DFT results

Compound, Symmetry, Case, Method, Remark, Apparent carrier concentration from the magnitude of the mean Hall coefficient at 295 K [×10²² cm⁻³], μH/λ at 295 K (mean free path λ in nm) [cm²/Vs]
monoclinic Pb₂P₃O₁₀, Cm, "r2SCAN cell and atomic positions, with b > a > c", r2SCAN+SOC + Boltzmann transport with a constant mean free path, the same calculation in r2SCAN missed its lab check; so anisotropic that a polycrystal's value can lie far from the mean, 1.20, 1.19
orthorhombic Al₂Ba₃Ge₂, Immm, r2SCAN-optimized geometry with lattice parameters a < b < c, PBEsol + Boltzmann transport with a constant mean free path, the same calculation in r2SCAN missed its lab check; so anisotropic that a polycrystal's value can lie far from the mean, 0.588, 2.53
YIrSn, Pnma, "r2SCAN structure, axes b < a < c", r2SCAN+SOC + Boltzmann transport with a constant mean free path, the same calculation in r2SCAN missed its lab check; so anisotropic that a polycrystal's value can lie far from the mean, 4.80, 0.675
cubic GaPd₂Sc, Fm-3m, r2SCAN-relaxed structure, PBEsol + Boltzmann transport with a constant mean free path, the same calculation in r2SCAN missed its lab check; the lattice has imaginary phonons at 295 K in one or more functionals, 5.79, 1.13